First-principles data

Formula; Symmetry; Case; Functional; Remark; Result
double perovskite ErNaCs2Cl6; -; Mg atom occupying an Er lattice site, growth conditions giving the lowest defect formation energy; r²SCAN+rVV10 with HSE06 band edges; further charges may be stable; "formation energy with Fermi level at valence band top (charge +1) 1.02 eV; formation energy with Fermi level at valence band top (charge 0) 0.75 eV; formation energy with Fermi level at valence band top (charge -1) 2.78 eV"
IrY3; Pnma; -; r²SCAN; -; "states at Fermi level with spin-orbit coupling 0.78 per eV per atom; cohesive energy with spin-orbit coupling 5.25 eV/atom"
NiGdP(0001) surface; P63/mmc; outermost layer half a layer of Gd, subsurface NiP, pattern: 1 of 2 that end so; r²SCAN; -; work function 2.9 eV
β-gallium sesquioxide; -; Zn–Hf defect pair (Zn_Ga–Hf_Ga); r²SCAN; -; "binding energy (positive if they attract) (Hf_Ga(+1) + Zn_Ga(0) → Hf_Ga–Zn_Ga(+1)) 0.14 eV; binding energy (positive if they attract) (Hf_Ga(+1) + Zn_Ga(-1) → Hf_Ga–Zn_Ga(0)) 0.56 eV"
C6H12Cl2GeSe2(010) surface; Cmc21; outermost layer H, subsurface GeCSe2; r²SCAN+rVV10; -; outer atoms move out from slab middle (H) -0.06 Å
ordered Hf0.5Zr0.5O2; Pc; vacancy–Si defect pair (Va_Zr–Si_Hf), atomically ordered alloy; HSE; "Si_Hf–v_Zr(0) can rearrange into a lower defect; the host may rearrange around Si_Hf–v_Zr(0); Si_Hf–v_Zr can rearrange into a lower defect; shallow levels aren't counted"; highest stable charge 0 e
wurtzite GaN; P63mc; F on N's site next to Sc on Ga's site; r²SCAN; -; "lowest energy found relative to the nearest pair (charge +2, 3.23 Å apart) 0.24 eV; lowest energy found relative to the nearest pair (charge +2, 3.73 Å apart) 0.30 eV; lowest energy found relative to the nearest pair (charge +2, 3.74 Å apart) 0.30 eV; lowest energy found relative to the nearest pair (charge +2, 4.54 Å apart) 0.35 eV"
NiLa2O4(001) surface; P42/ncm; outermost layer 2 O, subsurface 2 La, from the bulk band edges; HSE; -; electron affinity 0.7 eV